Simulation summary

Task: estimate the r2SCAN result for beta-ZnNi (Pm-3m, no. 221) (uniaxial strain ∥ [001]: -3.6%).
Answer: lowest q = 0 optical phonon frequency ν_opt (minus sign if imaginary) 241.4 1/cm

Task: estimate the PET-OMat-S (machine-learned potential) result for In2Ga2PAs3 (Pm).
Answer: lowest q = 0 optical phonon frequency ν_opt (minus sign if imaginary) 40.55 1/cm

Q: What does Stillinger-Weber (force field) give for wurtzite mercury telluride?
A: The lowest q = 0 optical phonon frequency ν_opt (minus sign if imaginary) is 37.86 1/cm.

Task: estimate the rigid-ion Morse (force field) result for rutile tin dioxide (P42/mnm, no. 136) (+1.5% [001] uniaxial strain, lateral dimensions fixed).
Answer: lowest q = 0 optical phonon frequency ν_opt (minus sign if imaginary) 169.8 1/cm

Task: estimate the SevenNet-0+D3(BJ) (machine-learned potential) result for an isolated sheet of tin diselenide.
Answer: lowest q = 0 optical phonon frequency ν_opt (minus sign if imaginary) 108.5 1/cm

Q: What does PBE give for In2ScAlN4 (Cm) (on the lattice of In2GaAlN4)?
A: The lowest q = 0 optical phonon frequency ν_opt (minus sign if imaginary) is 89.55 1/cm, the ⟨ε_∞⟩ is 6.398 and the orientationally averaged refractive index in the long-wavelength limit is 2.529.

Task: estimate the PBEsol+D3 result for ZnCdS2 (P3m1, no. 156).
Answer: lowest q = 0 optical phonon frequency ν_opt (minus sign if imaginary) 51.10 1/cm

Q: What does PET-OMAD-S (machine-learned potential) give for Ga4PAsSb2 (R3m, no. 160)?
A: The lowest q = 0 optical phonon frequency ν_opt (minus sign if imaginary) is 36.64 1/cm.

Q: What does PBEsol give for phenacite-type germanium nitride (+1% (0001) biaxial strain)?
A: The lowest q = 0 optical phonon frequency ν_opt (minus sign if imaginary) is 105.2 1/cm and the ⟨ε_∞⟩ is 5.255.

Task: estimate the r2SCAN result for Ga4P2AsSb (R3m) (on the lattice of In4P2AsSb).
Answer: lowest q = 0 optical phonon frequency ν_opt (minus sign if imaginary) 46.96 1/cm

Task: estimate the PET-OMat-S (machine-learned potential) result for NiPdGeSi (P4mm, no. 99).
Answer: lowest q = 0 optical phonon frequency ν_opt (minus sign if imaginary) 128.5 1/cm

Q: What does PBE give for Ga3YN4 (Pm, no. 6)?
A: The lowest q = 0 optical phonon frequency ν_opt (minus sign if imaginary) is 107.6 1/cm, the ⟨ε_∞⟩ is 6.783 and the orientationally averaged refractive index in the long-wavelength limit is 2.604.

Q: What does MACE-MPA-0 (machine-learned potential) give for GaIn3S4 (I-42m, no. 121)?
A: The lowest q = 0 optical phonon frequency ν_opt (minus sign if imaginary) is -25.69 1/cm.

Task: estimate the MACE-MPA-0 (machine-learned potential) result for wurtzite indium antimonide (pressurized to 0.5 GPa).
Answer: lowest q = 0 optical phonon frequency ν_opt (minus sign if imaginary) 34.23 1/cm

Q: What does PET-OMat-S (machine-learned potential) give for VAuZn2 (P4/mmm)?
A: The lowest q = 0 optical phonon frequency ν_opt (minus sign if imaginary) is 64.17 1/cm.

Task: estimate the PET-OMAD-S (machine-learned potential) result for Al6PAs4Sb (R3, no. 146).
Answer: lowest q = 0 optical phonon frequency ν_opt (minus sign if imaginary) 62.49 1/cm

Task: estimate the vdW-DF2 result for NbHfSrBaO6 (Pmmm, no. 47).
Answer: lowest q = 0 optical phonon frequency ν_opt (minus sign if imaginary) -44.12 1/cm

Task: estimate the PBEsol result for BeZrSi (P63/mmc, no. 194) (ε_biax = -3% in the (11-20) plane, all other strains zero).
Answer: lowest q = 0 optical phonon frequency ν_opt (minus sign if imaginary) 200.8 1/cm

Q: What does MACE-MPA-0 (machine-learned potential) give for Cu7TlO4 (C2/m, no. 12)?
A: The lowest q = 0 optical phonon frequency ν_opt (minus sign if imaginary) is 32.51 1/cm.

Q: What does PBE give for AlHf (P-6m2, no. 187) (same cell size and shape as TiAl)?
A: The lowest q = 0 optical phonon frequency ν_opt (minus sign if imaginary) is 178.7 1/cm.

Task: estimate the SevenNet-l3i5 (machine-learned potential) result for EuSiN2 (P3m1, no. 156).
Answer: lowest q = 0 optical phonon frequency ν_opt (minus sign if imaginary) 109.4 1/cm

Task: estimate the GFN1-xTB (tight binding) result for SnSi3 (P3m1, no. 156) (+3.6% [1-100] uniaxial strain, lateral dimensions fixed).
Answer: lowest q = 0 optical phonon frequency ν_opt (minus sign if imaginary) 59.61 1/cm

Q: What does PBEsol give for Sc3Ga5BAl3N12 (P31m, no. 157)?
A: The lowest q = 0 optical phonon frequency ν_opt (minus sign if imaginary) is 87.40 1/cm.

Task: estimate the PET-OMAD-S (machine-learned potential) result for Au2NiO4 (I41/a, no. 88).
Answer: lowest q = 0 optical phonon frequency ν_opt (minus sign if imaginary) 104.9 1/cm